## a C dangling bond (backed by three Si) near the interface of nitrided SiO2 on 4H-SiC(11-20), 0.8 Å into the 4H-SiC from interface 2
HSE06 results
remark: one site in one model; this method failed its lab check
0/-1 CTL referenced to the 4H-SiC VBM: 1.73 eV
ε(0/-1) relative to the conduction band minimum of 4H-SiC, measured downward: 1.40 eV
trap energy ET − EV for the 0/-1 transition, with respect to the a-SiO2 valence band: 4.33 eV
EC − Et (0/-1, a-SiO2): 3.14 eV